DFT results

formula & symmetry & system & functional & remark & result \\
\hline
antipolar Pbca ZrO2 (100) slab in vacuum (6 cation layers) & - & indexed on a 10.1 × 5.3 × 5.1 Å cell, with 1 H2O taken up on each face per 27 Å² cell & r2SCAN+rVV10 & not checked against measurements & mean bond length of O bound to 2 cations (at the surface) 1.98 Å; mean Bader charge of O bound to 2 cations (at the surface) -1.22 e; mean bond length of O bound to 4 cations (at the surface) 2.21 Å; mean Bader charge of O bound to 4 cations (at the surface) -1.37 e; mean bond length of OH bound to 1 cation (at the surface) 2.06 Å; mean Bader charge of OH bound to 1 cation (at the surface) -0.67 e \\
the reaction NO* → N* + O* on Co/Si-terminated CoSi(100) & - & - & r2SCAN+rVV10//rev-vdW-DF2 & not checked against measurements; the energy of spin polarization is rev-vdW-DF2's; the slab's lower magnetic state isn't used & reaction energy (each species adsorbed separately) -1.61 eV \\
defect-pyrochlore AgNbO3 & - & stress-free, space group P1 & r2SCAN+rVV10 & not checked against measurements; functionals give different forms of the defect-pyrochlore cell; the defect-pyrochlore cell's phonons weren't tested & shortest lattice constant 9.758 Å; middle lattice constant 10.789 Å; longest lattice constant 10.832 Å; volume per formula unit 71.15 Å³; largest displacement from an ideal site 0.67 Å \\
Al3Lu & Pm-3m & interstitial Lu & PBEsol + transition-state theory with r2SCAN vibrations & the same calculation in r2SCAN missed its lab check on diffusion in compounds; its lowest form is Lu on Al's site plus Al interstitial; a lower path may exist & log10 of the defect's own diffusion coefficient in cm²/s at 300 °C -8.3 \\
gas-phase reaction Pt(CO)3(PMe3) → Pt(CO)3 + PMe3 & - & - & a collision-limit estimate on r2SCAN-D4//PBE0-D3(BJ) & not checked against measurements & log10 of an upper bound on the high-pressure rate constant in s⁻¹ (200 °C) 5.1; log10 of an upper bound on the high-pressure rate constant in s⁻¹ (300 °C) 7.5; log10 of an upper bound on the high-pressure rate constant in s⁻¹ (400 °C) 9.2 \\
low-density amorphous InGaZnO4 (5.24 g/cm³) & - & Zn atom (bonded to 4 O; 3.96 Å from the defect) at an O vacancy holding two H (charge 0; as two H on metals; the missing O was bonded to 2 Ga and 1 Zn; nearest metals Ga at 1.7 Å, Ga at 1.9 Å, Zn at 3.4 Å, In at 3.9 Å and Ga at 4.1 Å) & r2SCAN & not checked against measurements; a learned potential made the glass; with the core hole its sign may differ & initial-state Zn 1s binding-energy shift (relative to its element's mean in the defect-free film) -0.06 eV; initial-state Zn 1s binding-energy shift (relative to the same atom without the defect) 0.05 eV \\
an isolated pair of neutral Mo and Ta atoms & - & lowest electronic state found, relative to the separate atoms & scalar-relativistic PBE0 & not checked against measurements; lacks spin-orbit coupling, which matters here & interaction energy (1.1 Å apart) 125.1 eV; interaction energy (1.2 Å apart) 73.68 eV; interaction energy (1.3 Å apart) 42.19 eV; interaction energy (1.4 Å apart) 22.83 eV; interaction energy (1.5 Å apart) 11.13 eV; interaction energy (1.6 Å apart) 4.331 eV \\
t-phase ZrO2 (P42/nmc) with 18.8% Lu (cation-site basis) and 4.69% compensating O vacancies (O-site basis) & - & stress-free, one quasi-random Zr26Lu6O61 cell & r2SCAN+rVV10 & nearer to cubic than to tetragonal & mean Bader charge of Lu 2.23 e; mean Bader charge of Zr 2.69 e; mean Bader charge of O -1.37 e \\
isolated neutral Al–Tl diatomic system & - & lowest electronic state found, relative to the separate atoms & scalar-relativistic PBE0 & not checked against measurements & interaction energy (0.6 Å apart) 869.3 eV; interaction energy (0.7 Å apart) 522.3 eV; interaction energy (0.8 Å apart) 329.2 eV; interaction energy (0.9 Å apart) 209.7 eV \\
a shorted capacitor of polar (Pca21) HfO2 (001) between Ti-ended TiN(111) electrodes & - & 8 cation planes thick, rock-salt TiN strained to fit the film, abrupt single-domain model, polarization counted from cubic fluorite & PBEsol on r2SCAN+rVV10 geometries & not checked against measurements & out-of-plane electric field in the film (negative if it opposes the polarization) 0.0 MV/cm \\
the reaction Ta(NH2)I2* + H* → Ta(NH2)I* + HI* on N-terminated ε-TaN(10-11) & - & - & optB88-vdW//rev-vdW-DF2 & the same calculation in rev-vdW-DF2 missed its lab check; a much lower path may exist; no saddle, and the path may rise further & energy of the proposed path's top above the separately adsorbed reactants 2.99 eV \\
the aqueous cleavage of the Si-O bond of Si(OSiH3)F2-OSiH3 (a cluster model of SiO2) by H2PO4⁻ & - & 3 further explicit waters, etchant at 1 mol/L, associative path & PBE0-D3(BJ)/SMD//B3LYP-D4 & this method missed its lab check & Gibbs energy of the reactant complex relative to the separated reactants (25 °C) 27.3 kJ/mol; Gibbs energy of the first intermediate relative to the separated reactants (adduct, 25 °C) 6.8 kJ/mol; Gibbs energy of the second transition state relative to the separated reactants (Si-O forms, 25 °C) 38.5 kJ/mol; Gibbs energy of the second intermediate relative to the separated reactants (adduct, 25 °C) 24.7 kJ/mol; Gibbs energy of the third intermediate relative to the separated reactants (adduct, 25 °C) 41.4 kJ/mol; Gibbs energy of the fourth intermediate relative to the separated reactants (adduct, 25 °C) 39.2 kJ/mol \\